the elementary step Si₂H₆* → 2 SiH₃* over Ru(0001) in the presence of 2.5 coadsorbed acac ligands per nm² (1.59 nm² cell, acac: acetylacetonate) was studied in harmonic transition-state theory on rev-vdW-DF2 (remark: this method missed its lab check on clean surfaces' barriers; any barrier to entering the layer is left out), where its log10 of the reaction probability per collision from the gas (300 °C, if the layer doesn't block it) equals 0.0. the reaction Ir(MeCp)(chd)* → Ir(chd)* + (MeCp)* on Ir(211) precovered with 7.7 O per nm² (1.82 nm² cell, chd: 1,3-cyclohexadiene) was studied in harmonic transition-state theory on rev-vdW-DF2 (remark: this method missed its lab check on clean surfaces' barriers; may be too fast, as any rise to the separated fragments isn't counted), where its log10 of the reaction probability per collision from the gas (300 °C, if the layer doesn't block it) equals 0.0. the reaction Mo((CH3)3CN)2(N(CH3)2)2* → Mo((CH3)3CN)2(N(CH3)2)* + N(CH3)2* on Mo(321) precovered with 7.8 H per nm² (1.67 nm² cell) was studied in harmonic transition-state theory on RPBE//rev-vdW-DF2 (remark: the barrier may be far too high, as the path may not begin at the reactant's lowest pose; the saddle has no imaginary mode on a rigid slab; may be too fast, as any rise to the separated fragments isn't counted), where its log10 of the reaction probability per collision from the gas (300 °C, if the layer doesn't block it) equals -20.2. the reaction Rh(cod)(Cp)* → Rh(Cp)* + cod* on Rh(211) precovered with 1.1 (Cp) per nm² (1.78 nm² cell, cod: 1,5-cyclooctadiene) was studied in harmonic transition-state theory on optB88-vdW//rev-vdW-DF2 (remark: the same calculation in rev-vdW-DF2 missed its lab check on clean surfaces' barriers; DFT didn't follow the whole path; may be too fast, as any rise to the separated fragments isn't counted), where its log10 of the reaction probability per collision from the gas (300 °C, if the layer doesn't block it) equals 0.0.